Calculated properties

ordered Cd₀.₄Hg₀.₆S₀.₄Te₀.₆(112̄0) slab (R3m), film thickness 4.4 Å | DFT (PBEsol) | electron affinity χ: 3.76 eV
AuPd₁₄Sc (P4/mmm), neutral missing Pd atom (v_Pd) (site 3 of 5), cell size N_atoms = 32 | r2SCAN meta-GGA | electronic DOS in a window of about ±0.4 eV centered on the Fermi energy: 1.284 states/eV per atom
ZnWO4 (P21/c), (010) surface, 9.3 Å film | HSE06 hybrid DFT | computed E_g (direct): 4.601 eV
Ni₂Fe₃Mn (C2/m) | DFT (PBEsol) (remark: doubtful) | incompressibility: 200 GPa
Zr5Sn3P (P63/mcm), Bi substituting for P, 1 in 4 | r2SCAN meta-GGA | lattice parameter a: 8.657 Å | lattice parameter c: 5.988 Å | avg. dopant–NN distance (6 neighbors): 2.850 Å | atomic volume change ΔΩ/Ω_0: 1.939 %
Ni₃SrGe₂(101̄0) slab (P6₃/mmc), film thickness 6.9 Å | HSE06 hybrid DFT | electronic DOS in a window of about ±0.2 eV centered on the Fermi energy: 0.510 states/eV per atom
NbTe3 (Cmcm), sheet, 1 layer | mBEEF | electronic DOS in a window of about ±0.2 eV centered on the Fermi energy: 0.467 states/eV per atom
GeSi5 (P2/c), (001) surface, 12.3 Å film, hydrogen-capped | SG4 | E_vac − E_VBM: 4.87 eV
tantalum nitride (TaN) (P6̄2m) | DFT (PBEsol) | electronic DOS in a window of about ±0.4 eV centered on the Fermi energy: 0.104 states/eV per atom
Cu3Au-type Pt₃Ti, Sc substituting for Pt (Sc_Pt), 16.7% Sc doping | HSE06 hybrid DFT | electronic DOS in a window of about ±0.4 eV centered on the Fermi energy: 0.643 states/eV per atom
antimony oxysulfide (Sb₂OS₂) (Cmc2₁), (110) surface plane, film thickness 11.1 Å | HSEsol | E_vac − E_VBM: 6.10 eV
Zn2Sn2P3Sb (C2), Bi substituting for Sb, 1 in 4 | r2SCAN meta-GGA | lattice parameter a: 13.02 Å | lattice constant b: 5.822 Å | lattice parameter c: 5.841 Å | avg. dopant–NN distance (4 neighbors): 2.754 Å | atomic volume change ΔΩ/Ω_0: 0.538 %